Q: What does rev-vdW-DF2 give for the band of the symmetric Si-C stretch of CH3 bonded to Si (mixed with the wag of NH2 bonded to Al; one mode per cell) at the reacting site after the step N-H* + SiMe3(NMe2) → N-SiMe3* + HNMe2 on AlN(10-10), with one NH2 on each top Al and one H on each top N (0.9 nm² cell) (remark: the product may have lower forms; less sure, as it couples to atoms that were held)?
A: The harmonic frequency ω is 625 1/cm.

Q: What does r²SCAN+rVV10 give for the band of the Ge-Si stretch of SiH3 bonded to Ge (one mode per cell) at the reacting site after the step SiH4(g) → SiH3* + H* (at the two atoms of one dimer (bare Ge and bare Ge)) on Si (001) (2×1 phase, H-capped elsewhere) (2.4 nm² surface cell) (remark: the product may have lower forms)?
A: The harmonic frequency ω is 353 1/cm and the ν̃_harm with H replaced by ²H is 339 1/cm.

Task: estimate the RPBE at r²SCAN's lattice result for interstitial Si in α-quartz SiO2 (P3221) (charge +2, C1 symmetry, local vibrational mode: the 3rd highest of 3 found about its light atoms, mostly of atoms other than the defect's Si, in a phonon gap) (remark: its lab check passed, but had no case like this; further local modes may be missing).
Answer: harmonic frequency ω 903 1/cm

Q: What does rev-vdW-DF2 give for the band of the symmetric Mo-Cl stretch of Cl bonded to Mo (one mode per cell) at the reacting site after the step N-H* + MoCl5 → N-MoCl4* + HCl on NH₂/NH-terminated β-Si₃N₄(0001) (6.0 NH₂ nm⁻², 6.0 NH nm⁻²) (1.5 nm² surface cell) (remark: such values missed their lab check in r2SCAN+rVV10; the product may have lower forms; less sure, as it couples to atoms that were held)?
A: The harmonic frequency ω is 338 1/cm.

Q: What does PBEsol at r²SCAN's lattice give for the oxygen–hydrogen complex (Oᵢ–Hᵢ) in ferroelectric orthorhombic hafnium(IV) oxide (charge +1, at a 3-fold site of O, C1 symmetry, local vibrational mode: the 2nd highest of 4, mainly a stretch of O-O) (remark: its lab check passed, but had no case like this; the structure may be metastable in r2SCAN)?
A: The harmonic frequency ω is 955 1/cm.

Q: What does ωB97X-D3(BJ) give for gaseous SbClBr (name: bromochloroantimony)?
A: The harm. freq. (mode 1/3, ascending) is 110 1/cm, the harm. freq. (mode 2/3, ascending) is 275 1/cm and the harm. freq. (mode 3/3, ascending) is 385 1/cm.

Q: What does rev-vdW-DF2 give for the band of the antisymmetric stretch of H bonded to Ge and Si (one mode per cell) at the reacting site after the step SiH3* → SiH* + H2(g) (at two bonded surface atoms (Ge-SiH3 and Ge-H)) on Ge(110) slab with H atoms on the remaining surface sites (1.4 nm² surface cell) (remark: the product may have lower forms)?
A: The harmonic frequency ω is 1248 1/cm.

Task: estimate the ωB97X-D3(BJ) result for gaseous PH2I (name: iodophosphine).
Answer: harm. freq. (mode 1/6, ascending) 374 1/cm, harm. freq. (mode 2/6, ascending) 784 1/cm, harm. freq. (mode 3/6, ascending) 792 1/cm, harm. freq. (mode 4/6, ascending) 1132 1/cm, harm. freq. (mode 5/6, ascending) 2455 1/cm and harm. freq. (mode 6/6, ascending) 2462 1/cm

Task: estimate the HSE06 at r²SCAN's lattice result for the nitrogen–nitrogen complex (Nᵢ–Nᵢ) in α-gallium mononitride (charge +2, Cs symmetry, local vibrational mode: the 3rd highest of 8 found about its light atoms, mainly a stretch of N-N) (remark: the defect has a further local mode, which wasn't calculated).
Answer: harmonic frequency ω 1173 1/cm

Task: estimate the r²SCAN+rVV10 result for the band of the bend of OH bonded to Al (mixed with the Al-O stretch of OH bonded to Al; the higher in wavenumber of 2 such; 2 modes per cell) on amorphous Al2O3 with 7.2 OH per nm² (1.1 nm² cell) (remark: such values missed their lab check in r2SCAN+rVV10; one small patch, and a learned potential made the glass).
Answer: harmonic vibrational frequency (intensity-weighted average) 752 1/cm

Task: estimate the RPBE at r²SCAN's lattice result for an interstitial hydrogen atom in zincblende cadmium(II) telluride (charge -1, C2v symmetry, local vibrational mode: the highest of 3, an asymmetric Cd-H-Cd stretch).
Answer: ω_harm (64-site cell, 1 k-point) 1078 1/cm

Task: estimate the ωB97X-D3(BJ) result for gaseous NCO (name: the neutral radical of the isocyanato ligand).
Answer: harm. freq. (mode 1/4, ascending) 532 1/cm, harm. freq. (mode 2/4, ascending) 612 1/cm, harm. freq. (mode 3/4, ascending) 1318 1/cm and harm. freq. (mode 4/4, ascending) 2029 1/cm

Task: estimate the ωB97X-D3(BJ) result for gaseous RhFCl (name: chlorofluororhodium).
Answer: harm. freq. (mode 1/4, ascending) 100 1/cm, harm. freq. (mode 2/4, ascending) 102 1/cm, harm. freq. (mode 3/4, ascending) 406 1/cm and harm. freq. (mode 4/4, ascending) 646 1/cm

Task: estimate the ωB97X-D3(BJ) result for gaseous SnO2⁻ (doublet, anion of: tin dioxide).
Answer: harm. freq. (mode 1/3, ascending) 189 1/cm, harm. freq. (mode 2/3, ascending) 672 1/cm and harm. freq. (mode 3/3, ascending) 705 1/cm

Task: estimate the rev-vdW-DF2 result for the band of the antisymmetric Si-Cl stretch of Cl bonded to Si (one mode per cell) at the reacting site after the step SiH2Cl2(g) → SiHCl2* + H* (at the two atoms of one dimer (bare Si and bare Si)) on clean Si0.75Ge0.25(001)-2×1 (2.4 nm² surface cell) (remark: the product may have lower forms).
Answer: harmonic frequency ω 536 1/cm

Task: estimate the DFT (r2SCAN) result for the hydrogen–magnesium complex (Hᵢ–Mg(Hf)) in hafnium zirconate (Pc) (polar orthorhombic phase, Hf and Zr in alternate (001) planes, charge -1, C1 symmetry, local vibrational mode: the highest of 2, mainly a stretch of O-H).
Answer: harmonic frequency ω 3638 1/cm, ω_harm (defect H → D) 2645 1/cm and harmonic wavenumber after ¹⁶O → ¹⁸O isotopic substitution of one oxygen atom 0.97 Å from the defect's hydrogen 3627 1/cm